Computed values

crystal & case & method & remark & result \\
\hline
gaseous AlH2(iBu) & name: dihydrido(isobutyl)aluminium & PBE0-D3(BJ)//ωB97X-D3(BJ) & not checked against measurements & AEA 0.34 eV; vertical detachment energy of the anion 0.98 eV \\
gaseous TeOCl2 & name: dichlorooxotellurium & PBE0-D3(BJ)//ωB97X-D3(BJ) & this method's mean absolute error is over its lab check's limit & AEA 2.77 eV \\
gaseous C6H4F (SMILES Fc1cc[c]cc1) & - & ωB97M-V//ωB97X-D3(BJ) & not checked against measurements & AEA 1.34 eV \\
gaseous CH2SiH3 & name: silylmethyl radical & CCSD(T)//ωB97X-D3(BJ) & - & AEA 1.02 eV \\